Crystal; Symmetry; Case; Method; Result
Sr2MgGe2O7; P-421m; +1% uniaxial strain along [001], other dimensions held; r²SCAN; "nearest-neighbor distance averaged over all atoms 1.906 Å; shortest bond length from O to its first coordination sphere 1.733 Å; first-shell O bond distance (max.) 1.941 Å"
Mo3Ni2Si10; I4/mmm; cell parameters taken from Co3Ni2Si10; PBE; "nearest-neighbor distance averaged over all atoms 2.293 Å; ⟨d_NN⟩ (Mo site, 8-fold coordination) 2.386 Å"
WNbS2Te2; -; sheet; PBE; "nearest-neighbor distance averaged over all atoms 2.539 Å; distance between the outermost atomic planes 3.384 Å; unit-cell parameter a 3.463 Å; length of lattice vector b 6.006 Å; ⟨d_NN⟩ (Nb site, 6-fold coordination) 2.634 Å"
GaAl5N3P3; Cm; +1% biaxial strain in the (001) plane, other dimensions held; PBEsol; "nearest-neighbor distance averaged over all atoms 2.067 Å; shortest bond length from P to its first coordination sphere 2.248 Å; first-shell P bond distance (max.) 2.456 Å"
NaLiFe2F6; Amm2; +2% uniaxial strain along [001], other dimensions held; PBEsol; "nearest-neighbor distance averaged over all atoms 2.078 Å; shortest bond length from Fe to its first coordination sphere 2.051 Å; first-shell Fe bond distance (max.) 2.083 Å"
AlCo; P-6m2; cell parameters taken from TiCo; PBEsol; "nearest-neighbor distance averaged over all atoms 2.486 Å; ⟨d_NN⟩ (Al site, 6-fold coordination) 2.486 Å"
GaAl5P3As3; P3m1; under biaxial strain of +2% in the (0001) plane, other dimensions fixed; r²SCAN; "nearest-neighbor distance averaged over all atoms 2.422 Å; shortest bond length from Al to its first coordination sphere 2.382 Å; first-shell Al bond distance (max.) 2.473 Å"
CoAuGeSi; Pmn21; under biaxial strain of -3.6% in the (010) plane, other dimensions fixed; PBEsol; "nearest-neighbor distance averaged over all atoms 2.327 Å; shortest bond length from Au to its first coordination sphere 2.334 Å; first-shell Au bond distance (max.) 2.870 Å"
W3Mo5N8; P3m1; uniaxial ε_[0001] = +2.4%, ε_⊥ = 0; r²SCAN; "nearest-neighbor distance averaged over all atoms 2.170 Å; shortest bond length from N to its first coordination sphere 2.135 Å; first-shell N bond distance (max.) 2.304 Å"
InGaTe2; -; sheet; PBE; "nearest-neighbor distance averaged over all atoms 2.675 Å; distance between the outermost atomic planes 5.348 Å; unit-cell parameter a 4.234 Å; length of lattice vector b 7.356 Å; ⟨d_NN⟩ (Te site, 3-fold coordination) 2.791 Å"
tungsten disilicide; P4/mmm; cell parameters taken from FeSi2; PBEsol; "nearest-neighbor distance averaged over all atoms 2.208 Å; ⟨d_NN⟩ (W site, 8-fold coordination) 2.418 Å"
lead(II) oxide; -; sheet, under an in-plane biaxial strain of +0.5%; PBE; "nearest-neighbor distance averaged over all atoms 2.349 Å; distance between the outermost atomic planes 2.381 Å; shortest bond length from O to its first coordination sphere 2.349 Å; first-shell O bond distance (max.) 2.349 Å"
Ga4Al4NP7; Cm; [001], [010] shear strain component = +3.6%; PBE; "nearest-neighbor distance averaged over all atoms 2.251 Å; shortest bond length from P to its first coordination sphere 2.336 Å; first-shell P bond distance (max.) 2.462 Å"
hafnium nitride; Fm-3m; cell parameters taken from InN; PBE; "nearest-neighbor distance averaged over all atoms 2.350 Å; ⟨d_NN⟩ (Hf site, 6-fold coordination) 2.350 Å"
AgInSTe; I212121; uniaxial ε_[010] = -2.25%, ε_⊥ = 0; PBEsol; "nearest-neighbor distance averaged over all atoms 2.558 Å; shortest bond length from Ag to its first coordination sphere 2.488 Å; first-shell Ag bond distance (max.) 2.744 Å"
MgHgZn2S4; P3m1; under biaxial strain of +2.4% in the (0001) plane, other dimensions fixed; PBE; "nearest-neighbor distance averaged over all atoms 2.436 Å; shortest bond length from Hg to its first coordination sphere 2.572 Å; first-shell Hg bond distance (max.) 2.603 Å"